Calculated properties

Task: estimate the SevenNet-0 (machine-learned potential) result for Hf₃Ti₅Si₈ (hafnium titanium silicide) (Pmm2) (remark: doubtful: it relaxed to a cell whose proportions differ from the given one's by over 8%).
Answer: V/N 15.7 Å³ per atom

Q: What does GGA-PBEsol give for SrCd₂As₂ (strontium cadmium arsenide) (P3̄m1) ((0001) biaxial strain, ε = +1.2%)?
A: The out-of-plane strain ε_⊥ for the (0001) orientation is -0.839 %.